When the reaction MoCl5* + Si* → MoCl4* + SiCl* on Si-terminated hexagonal MoSi2(10-11) is calculated with rev-vdW-DF2 (remark: the surface itself rearranges), the TS Mo···Cl distance (bond cleavage) is 2.65 Å, the dTS(Cl-Si), forming bond is 2.56 Å, the TS imaginary mode frequency with a frozen slab (absolute value) is 81 cm^-1, the net adsorbate charge at the transition state from Bader analysis is -1.42 e and the zero-point energy correction to the forward activation energy is -0.03 eV.
When the reaction MoOCl4* → MoOCl3* + Cl* on Si-terminated Mo5Si3(110) is calculated with rev-vdW-DF2 (remark: it probably has a faster way to split), the TS Mo···Cl distance (bond cleavage) is 3.06 Å, the TS imaginary mode frequency with a frozen slab (absolute value) is 84 cm^-1, the net adsorbate charge at the transition state from Bader analysis is -2.19 e and the zero-point energy correction to the forward activation energy is -0.02 eV.
When the reaction MoCp2Cl2* + Si* → MoCp2Cl* + SiCl* on Mo(110) is calculated with rev-vdW-DF2 (remark: the barrier may be too low, as DFT didn't follow the whole path; the barrier may be far too high, as the path may not begin at the reactant's lowest pose), the TS Mo···Cl distance (bond cleavage) is 3.57 Å, the dTS(Cl-Si), forming bond is 2.15 Å, the TS imaginary mode frequency with a frozen slab (absolute value) is 36 cm^-1, the net adsorbate charge at the transition state from Bader analysis is -1.37 e and the zero-point energy correction to the forward activation energy is 0.04 eV.
When MoO2(NH2)Cl2* decomposition to MoO2(NH2)Cl* + Cl* over Mo/N-terminated β-Mo2N(001) is calculated with rev-vdW-DF2, the TS Mo···Cl distance (bond cleavage) is 3.15 Å, the TS imaginary mode frequency with a frozen slab (absolute value) is 73 cm^-1, the net adsorbate charge at the transition state from Bader analysis is -1.67 e and the zero-point energy correction to the forward activation energy is -0.01 eV.
We ran rev-vdW-DF2 on the dissociation of adsorbed MoCl5 into adsorbed MoCl4 and Cl on the I-covered, Si-terminated Mo3Si(110) surface (5.2 I nm⁻²) (1.35 nm² of surface per periodic cell) and found that its TS Mo···Cl distance (bond cleavage) is 3.60 Å, its TS imaginary mode frequency with a frozen slab (absolute value) is 16 cm^-1, its net adsorbate charge at the transition state from Bader analysis is -0.68 e and its zero-point energy correction to the forward activation energy is -0.01 eV.